At the LAK on r²SCAN geometries level, β-Ga2O3:Te (C2/m) with [Te] = 1.6×10²¹ cm⁻³ (4.17% of the Ga sites) (neutral dopant in a periodic supercell, site coordinated by 6 O, undoped r2SCAN lattice parameters, C_s site symmetry, without SOC) (remark: not checked against measurements; another form is close in energy, and other methods may prefer it) shows a calculated first moment of the majority-spin Te p-derived in-gap band, measured from the VBM of 3.25 eV, a calculated lower band edge of the majority-spin Te p defect band within the gap, above E_V of 3.11 eV, a calculated top of the majority-spin Te p impurity band in the band gap, measured from the valence band maximum of 3.34 eV, an occupancy of the majority-spin Te p level in the band gap of 100 % and a majority-spin Te p gap-level weight on Te of 52 %. According to r²SCAN ΔSCF, an O atom (neighbours Ga at 1.87 Å (which has 4 O), Ga at 1.94 Å (6 O), Ga at 1.94 Å (3 O); 2.71 Å from the defect) at interstitial H (charge -1; as H on metal; nearest metals Ga at 1.5 Å, Ga at 2.6 Å, Ga at 3.4 Å, Ga at 3.4 Å and Ga at 3.5 Å) in Ga2O3 with an amorphous structure (remark: not checked against measurements; a learned potential made the glass; usually not the lowest form at this charge; without the cell's charged background, about 0.2 eV higher per unit of positive charge) has an O 1s core-level shift (CLS) from the mean O binding energy in the pristine film of -0.12 eV. At the optB88-vdW//rev-vdW-DF2 level, the splitting of surface-bound Al(N(CH3)2)F into adsorbed Al(N(CH3)2) and one fluorine adatom on a NiAl(100) slab terminated by aluminum (remark: the same calculation in rev-vdW-DF2 missed its lab check) shows an E_a from the adsorbed reactant of 0.53 eV. At the G0W0@ωB97X-D3(BJ)//ωB97X-D3(BJ) level, gaseous PtF2 (name: platinum difluoride) (remark: not checked against measurements) shows a binding energy of the occupied level numbered 1 from the HOMO, degenerate sets counted once of 11.2 eV, a binding energy of the occupied level numbered 2 from the HOMO, degenerate sets counted once of 11.6 eV, a binding energy of the occupied level numbered 3 from the HOMO, degenerate sets counted once of 12.1 eV, a binding energy of the occupied level numbered 4 from the HOMO, degenerate sets counted once of 12.5 eV, a binding energy of the occupied level numbered 5 from the HOMO, degenerate sets counted once of 13.1 eV and a binding energy of the occupied level numbered 6 from the HOMO, degenerate sets counted once of 14.8 eV. At the r²SCAN on HSE06 geometries level, interstitial hydrogen adjacent to a scandium-for-hafnium substitution in m-HfO2 (charge -1, spin 1/2, about C1 symmetry, nucleus: Hf with 7 O at 2.08 to 2.24 Å, 3.34 Å from the atom with the most spin) (remark: hardly checked against measurements for such a metal; this charge is never the stable one; the orbital term is left out, and may be large; the isotropic part lacks core polarization) shows an isotropic hyperfine coupling constant of ¹⁷⁷Hf of -19.7 MHz and a ¹⁷⁷Hf anisotropic hyperfine parameter b (A∥ = a + 2b) of 3.93 MHz. At the ωB97M-V/SMD//B3LYP-D4 level, H2O2/HF oxidation of the Si-H bond in the SiGe cluster model Si(GeH3)3-H, in water (microsolvated by 3 additional waters, 1 M etchant with its components preassociated, oxidation in a single step) (remark: this method missed its lab check; the change with temperature is unreliable) shows a ΔG‡(80 °C, largest rise from reactants or any earlier minimum) of 154.9 kJ/mol and a log₁₀(k_TST/s⁻¹) per bond (80 °C, [preassociated etchant] = 1 M) of -10.0. At the r²SCAN level, an O atom (bonded to 3 Ga; 2.63 Å from the defect) at an O vacancy holding one H (charge +1; as H on metal; the missing O was bonded to 3 Ga; nearest metals Ga at 1.7 Å, Ga at 2.1 Å, Ga at 2.2 Å, Ga at 3.4 Å and Ga at 3.6 Å) in amorphous In-Ga oxide (In:Ga = 1:5) (remark: not checked against measurements; a learned potential made the glass; the structure isn't a minimum in HSE06; without the cell's charged background, about 0.2 eV higher per unit of positive charge; with the core hole its sign may differ) shows an O 1s BE shift (initial state only) vs. mean O BE of the defect-free film of 0.13 eV and an initial-state chemical shift of the O 1s XPS binding energy from the same atom's defect-free value of 0.28 eV. According to ωB97M-V without VV10//ωB97X-D3(BJ), gaseous Ni(OH)(dmap) (name: (1-dimethylamino-2-propoxo)(hydroxo)nickel) (remark: not checked against measurements) has a mean static electronic polarizability volume α′ of 15.5 Å³. According to r²SCAN-D4//ωB97X-D3(BJ), the entrance-channel complex of the protolysis Al(CH3)2Cl(g) + CH3CH(CH3)OH(g) → Al(CH3CH(CH3)O)(CH3)Cl(g) + CH4(g) (in the singlet electronic state) (remark: not checked against measurements) has an enthalpy at 298 K with respect to the infinitely separated reactants of -104.5 kJ/mol. According to HSE, a zirconium-for-silicon substitution adjacent to a carbon-for-oxygen substitution in quartz (SiO2) (P3_221, No. 154) (charge +1, spin 1/2, about C1 symmetry, nucleus: Zr with 5 O at 1.89 to 2.58 Å and 1 C at 2.13 Å, part of the defect, 2.13 Å from the atom with the most spin) (remark: a lower, rearranged state exists) has a ⁹¹Zr quadrupole coupling constant C_Q of 24.3 MHz, an electric field gradient asymmetry parameter of 0.57, an atomic spin population (Voronoi partitioning) of 0.072 electrons, a PAW-sphere s spin population of the atom of 0.001 electrons, a N_p↑ − N_p↓ in the atom's PAW sphere of 0.002 electrons and a d-orbital spin population in the atom's PAW sphere of 0.040 electrons. At the r²SCAN level, interstitial H near the interface of SiO2 on the polar faces of 4H-SiC (2.4 Å into the 4H-SiC from interface 2, the C face, (000-1), of 4H-SiC against SiO2, bonded to 1 C + 1 Si at charge +1, bonded to 1 C at charge -1, Fermi level at the VBM of 4H-SiC, against H2 molecules) (remark: one site in one model; involves a charge that breaks a bond of the interface's own; not checked against measurements) shows a formation energy for a defect charge of 0 of 0.28 eV and a formation energy for a defect charge of -1 of 1.99 eV. According to r²SCAN with semicore states, an O atom (bonded to 4 In at 2.16 to 2.21 Å) in amorphous In-Ga-Zn oxide (In:Ga:Zn = 2:1:2) (defect-free, quenched sample 6) (remark: such values missed their lab check; a learned potential made the glass) has a ¹⁷O NMR quadrupolar coupling parameter C_Q of 2.06 MHz. At the r²SCAN level, Gd–Si co-doped polar o-phase Hf0.5Zr0.5O2 (Pca2_1) with Gd on 12.5% and Si on 6.25% of cation sites, compensated by vacancies on 3.12% of O sites (σ = 0, single SQS configuration, Hf13Zr13Gd4Si2O62) (remark: a more distorted form of the stress-free polar phase is lower) shows an average low-frequency dielectric constant at constant strain of 26.3, a static dielectric constant for E ∥ a (long axis), clamped cell of 21.4, a low-frequency dielectric constant along [010], clamped cell of 26.8 and a clamped static relative permittivity along the polar axis c of 30.6. At the r²SCAN+rVV10//rev-vdW-DF2 level, the reaction Zr(CH3)2* + H* -> Zr(CH3)* + CH4* on silicon-terminated ZrSi2(021) (axis order c < a < b) (remark: the same calculation in rev-vdW-DF2 missed its lab check; the saddle is only one stage's, and another may be higher; DFT didn't follow the whole path) shows an activation energy E_a (reference: reactants adsorbed separately) of 1.19 eV. According to r²SCAN-D4/SMD//B3LYP-D4 with 12 explicit outer waters, the aqueous equilibrium [Hf(OH)6]²⁻ + C2H4O3 ⇌ [Hf(C2H2O3)(OH)4]²⁻ + 2 H2O (ligand, in any protonation state: glycolate) (remark: not checked against measurements, and ωB97M-V/SMD's mean absolute error on binding constants is 2.5 log units; a structure keeps a stray imaginary mode) has a log K_eq at 25 °C of 10.3. At the HSE06-D3(BJ) on r²SCAN+rVV10 geometries level, an antiparallel bilayer of Bi2Te3 in AbCaB BaCbA stacking (bottom-up stacking notation, uppercase anions) (remark: not checked against measurements; sensitive to the layer spacing, which this method didn't relax) shows an energy relative to AbCaB CbAcB stacking of 238.86 meV per unit cell.